## homoepitaxial Ir adatom layer on Ir(100), cell cross-section 1.19 nm^2
rev-vdW-DF2 results
remark: not checked against measurements; lies above a mixture of thinner and denser layers in rev-vdW-DF2
mean formation energy per adsorbate (2.5 per nm², against Ir(s)): 0.44 eV
mean formation energy per adsorbate (5.0 per nm², against Ir(s)): 0.32 eV
mean formation energy per adsorbate (7.6 per nm², against Ir(s)): 0.22 eV
mean formation energy per adsorbate (10.1 per nm², against Ir(s)): 0.12 eV

## adlayer of atomic O on Al-terminated D023-ZrAl3(110), cell cross-section 1.47 nm^2
r2SCAN+rVV10//rev-vdW-DF2 results
remark: not checked against measurements; lies above a mixture of thinner and denser layers in rev-vdW-DF2
mean formation energy per adsorbate (4.1 per nm², against O2(g)): -4.46 eV
mean formation energy per adsorbate (6.1 per nm², against O2(g)): -4.47 eV